{"compound": "hydroxylated monoclinic HfO2(-111), with 2.3 terminal OH and 2.3 bridging OH per nm²", "system": "surface O atom (bonded to Hf, and to Ta of the adsorbate; 0.2 Å above the adsorbate-free surface's top heavy atom) beside the adsorbed product of the step O-H* + TaCl5 → O-TaCl4* + HCl, coverage 0.76 per nm²", "method": "r2SCAN on r2SCAN+rVV10 geometries", "remark": "the product may have lower forms", "net Bader charge of the oxygen atom in the ground state [e]": -1.09, "O Bader charge (core-hole state, incl. hole charge) [e]": -0.69}
{"compound": "Ir(111), with a quarter layer of O in fcc hollows (2×2)", "system": "O atom (in C6H5CoO; bonded to C, and to Ir of the surface) of reacted CoCp(CO)2 (split into C6H5CoO (on Ir) and CO (on Ir)), coverage 0.98 per nm²", "method": "r2SCAN on r2SCAN+rVV10 geometries", "remark": "other products may be lower", "net Bader charge of the oxygen atom in the ground state [e]": -1.10, "O Bader charge (core-hole state, incl. hole charge) [e]": -0.74, "gain in QTAIM electron population of the adsorbate due to the core hole (exaggerates the charge transfer)": 0.85}
{"compound": "am-SiO₂ with a surface OH concentration of 4.1 per nm²", "system": "surface O atom (bonded to 2 Si, and to Al of the adsorbate; 1.0 Å below the adsorbate-free surface's top heavy atom) beside reacted AlHMe2 (split into C2H6Al (on O) and H (on Si)), coverage 0.69 × 10¹⁴ cm⁻²", "method": "r2SCAN on r2SCAN+rVV10 geometries", "remark": "one small patch, and a learned potential made the glass; the surface is metastable, as it has a lower form; other products may be lower", "net Bader charge of the oxygen atom in the ground state [e]": -1.66, "O Bader charge (core-hole state, incl. hole charge) [e]": -0.95}
{"compound": "uncovered (0001) face of ruthenium", "system": "O atom (bonded to 3 Ru of the surface; one of 3 alike) of reacted O3 (split into 3 × O (on Ru)), coverage 0.99 × 10¹⁴ cm⁻²", "method": "r2SCAN on r2SCAN+rVV10 geometries", "remark": "other products may be lower", "net Bader charge of the oxygen atom in the ground state [e]": -0.83, "O Bader charge (core-hole state, incl. hole charge) [e]": -0.64, "gain in QTAIM electron population of the adsorbate due to the core hole (exaggerates the charge transfer)": 0.81, "max–min spread in initial-state O 1s chemical shifts among like atoms [eV]": 0.09}